First-principles data

Q: What does rev-vdW-DF2 give for atomic Ni adsorbed on Al/Ni-terminated NiAl(110) precovered with 7.5 AlCl per nm² (0.94 nm² cell) (remark: this method missed its lab check on clean surfaces)?
A: The formation energy relative to Ni(s) is -0.62 eV and the change in adsorption energy relative to the clean surface (positive = weaker binding) is -1.58 eV.

Task: estimate the r²SCAN+rVV10//rev-vdW-DF2 result for BF on the (321) surface of molybdenum precovered with 23.4 boron atoms per nm² (1.11 nm² cell) (remark: the same calculation in rev-vdW-DF2 missed its lab check on clean surfaces; the layer has a lower arrangement that the search missed).
Answer: formation energy relative to BH3(g), HF(g) and H2(g) -2.58 eV and change in adsorption energy relative to the clean surface (positive = weaker binding) 0.34 eV

Q: What does rev-vdW-DF2 give for ring-C6 adsorbed on Si-terminated Mo3Si(110) (ring-C6: a ring of bare carbon atoms) (remark: this method missed its lab check)?
A: The reaction energy of formation from gaseous CH4 and gaseous H2 is 11.20 eV.

Q: What does optB88-vdW//rev-vdW-DF2 give for SiH3 adsorbed on the Si-terminated CoSi2(111) surface precovered with 16.1 Si atoms/nm² (1.12 nm² cell) (remark: the same calculation in rev-vdW-DF2 missed its lab check on clean surfaces)?
A: The reaction energy of formation from gaseous SiH4 and gaseous H2 is -0.73 eV and the change in adsorption energy relative to the clean surface (positive = weaker binding) is 0.08 eV.

Q: What does rev-vdW-DF2 give for SiClN(CH3)2(ads) on IrSi(011) (b < a < c setting) with outermost Si layer (remark: this method missed its lab check)?
A: The formation energy with gas-phase CH4, NH3, SiH4, HCl and H2 molecules as reference is -1.84 eV.

Q: What does r²SCAN+rVV10//rev-vdW-DF2 give for Al(Me-amd) adsorbed on Ru(0001) (Me-amd: N,N'-dimethylacetamidinate) (remark: the same calculation in rev-vdW-DF2 missed its lab check)?
A: The ΔE_form (ref. Al(s), CH4(g), NH3(g), H2(g)) is 1.84 eV.

Task: estimate the r²SCAN+rVV10//rev-vdW-DF2 result for NH2NH on Rh(111) (remark: the same calculation in rev-vdW-DF2 missed its lab check; the slab's lower magnetic state isn't used).
Answer: reaction energy of formation from gaseous NH3 and gaseous H2 0.42 eV

Task: estimate the optB88-vdW//rev-vdW-DF2 result for CH3N(CH3)CH2C(CH3)(O)O on Cu(111) (remark: the same calculation in rev-vdW-DF2 missed its lab check).
Answer: ΔEf [CH4(g)/NH3(g)/H2O(g)/H2(g) reference] 4.52 eV

Task: estimate the RPBE//rev-vdW-DF2 result for Ta(HF)(NH)F2(ads) on nitrogen-terminated ε-TaN(10-11) (remark: the same calculation in rev-vdW-DF2 missed its lab check; some starts fell apart, so it may be short-lived).
Answer: ΔE_form (ref. Ta(s), HF(g), NH3(g), H2(g)) -4.55 eV

Task: estimate the HISS result for one added water molecule (whole or as two hydroxyls) in amorphous In-Zn oxide (In:Zn = 2:1) (at a site beside a void where it rests at charge 0 as two hydroxyls, with O bonded to Zn at 2.00 Å, In at 2.17 Å, In at 2.56 Å, and O bonded to Zn at 1.93 Å, Zn at 1.98 Å, In at 2.55 Å, Fermi level at the conduction band minimum, against water vapour) (remark: a learned potential made the glass; not checked against measurements, and a related check on crystals missed; without dispersion; one site in one model).
Answer: formation energy at charge 0 -1.35 eV

Q: What does r2SCAN give for interstitial F in amorphous In-Ga-Zn oxide (In:Ga:Zn = 3:1:2) (at a site where it rests at charge -1 as a fluoride ion, with F bonded to In at 2.09 Å, In at 2.30 Å, In at 2.56 Å, Fermi level at the conduction band minimum, against ½F2) (remark: a learned potential made the glass; not checked against measurements; one site in one model)?
A: The formation energy at charge -1 is -2.80 eV.

Q: What does rev-vdW-DF2 give for Ni/Si-terminated NiSi(111) with adsorbed cyclo-CH(SiI2)CHCHCHCH (remark: this method missed its lab check)?
A: The ΔEf [HI(g)/SiH4(g)/CH4(g)/H2(g) reference] is 1.78 eV.

Q: What does HSE06 give for N_O in amorphous In-Ga-Zn-O (In:Ga:Zn = 1:2:1) (at an O site originally bonded to Ga at 1.84 Å, Zn at 1.92 Å, In at 2.10 Å, Fermi level at the conduction band minimum, against ½N2 and ½O2) (remark: a learned potential made the glass; not checked against measurements, and a related check on crystals missed; one site in one model; includes a lasting rearrangement of the glass)?
A: The formation energy at charge -1 is 3.90 eV.

Q: What does HSE06 (relaxed in HSE06) give for N_O in low-density a-InGaZnO4 (5.53 g/cm³) (at an O site originally bonded to Ga at 1.86 Å, Zn at 1.96 Å, In at 2.11 Å, Fermi level at the conduction band minimum, against ½N2 and ½O2) (remark: a learned potential made the glass; not checked against measurements, and a related check on crystals missed; one site in one model)?
A: The formation energy at charge +1 is 5.39 eV, the formation energy at charge 0 is 4.49 eV and the formation energy at charge -1 is 3.59 eV.

Q: What does r²SCAN+rVV10//rev-vdW-DF2 give for MoNF5 on Mo/N-terminated β-Mo2N(001) (remark: the same calculation in rev-vdW-DF2 missed its lab check; may include the slab's own magnetism)?
A: The ΔE_form (ref. Mo(s), HF(g), NH3(g), H2(g)) is -6.08 eV.

Q: What does RPBE//rev-vdW-DF2 give for Ru(CH3C(O)CC(CH3)O) adsorbed on Ru/Si-terminated CsCl-type RuSi(110) (remark: the same calculation in rev-vdW-DF2 missed its lab check)?
A: The ΔE_form (ref. Ru(s), CH4(g), H2O(g), H2(g)) is 7.89 eV.

Task: estimate the RPBE//rev-vdW-DF2 result for Co(Me-amd) adsorbed on Co(0001) (Me-amd: N,N'-dimethylacetamidinate) (remark: the same calculation in rev-vdW-DF2 missed its lab check).
Answer: ΔE_form (ref. Co(s), CH4(g), NH3(g), H2(g)) 6.35 eV

Task: estimate the r²SCAN+rVV10//rev-vdW-DF2 result for CH3CO adsorbed on Ir(111) (remark: the same calculation in rev-vdW-DF2 missed its lab check).
Answer: formation energy relative to CH4(g), H2O(g) and H2(g) 1.37 eV

Q: What does HISS give for a Si vacancy near the interface of HfO2 on Si(001) (4.6 Å into the Si from interface 1, the upper (001) face of Si against HfO2, at a site bonded to 4 Si, Fermi level at the VBM of Si, against Si) (remark: one site in one model; the defect moves or rebonds away from this site; not checked against measurements)?
A: The formation energy of the defect with charge q = 0 is 2.89 eV and the formation energy of the defect with charge q = -2 is 5.63 eV.

Task: estimate the HISS result for F on O's site in amorphous In-Zn oxide (In:Zn = 1:5) (mean over sites, Fermi level at the conduction band minimum, against ½F2 and ½O2) (remark: a learned potential made the glass; not checked against measurements).
Answer: formation energy at charge +1 -0.85 eV

Q: What does RPBE//rev-vdW-DF2 give for atomic O adsorbed on Si-terminated C54-TiSi2(111) (remark: the same calculation in rev-vdW-DF2 missed its lab check)?
A: The reaction energy of formation from gaseous H2O and gaseous H2 is -0.74 eV.

Task: estimate the HISS result for V_O near the a-Al2O3/a-SiO2 interface (4.4 Å into the amorphous Al2O3 from interface 1, at a site bonded to 3 Al, Fermi level at the VBM of amorphous Al2O3, against O2 molecules) (remark: one site in one model; not checked against measurements).
Answer: formation energy of the defect with charge q = 0 6.45 eV, formation energy of the defect with charge q = -1 12.70 eV and formation energy of the defect with charge q = -2 18.73 eV

Task: estimate the r²SCAN+rVV10//rev-vdW-DF2 result for atomic H adsorbed on Mo/Si-terminated tetragonal MoSi2(110) (remark: the same calculation in rev-vdW-DF2 missed its lab check).
Answer: H2(g)-referenced formation energy -0.24 eV

Task: estimate the HSE06 result for Cl on O's site in amorphous Ga-Zn oxide (Ga:Zn = 2:1) (at an O site originally bonded to Ga at 1.85 Å, Ga at 2.03 Å, Zn at 2.12 Å, Zn at 2.15 Å, Fermi level at the conduction band minimum, against ½Cl2 and ½O2) (remark: a learned potential made the glass; not checked against measurements; one site in one model).
Answer: formation energy at charge +1 2.00 eV and formation energy at charge -1 2.77 eV